{"compound": "BaYb2Si3O10", "space_group": "P21/m", "method": "r2SCAN", "average QTAIM atomic volume of Ba [Å^3]": 24.7, "average QTAIM atomic volume of Yb [Å^3]": 12.5, "average QTAIM atomic volume of Si [Å^3]": 2.8, "average QTAIM atomic volume of O [Å^3]": 15.4}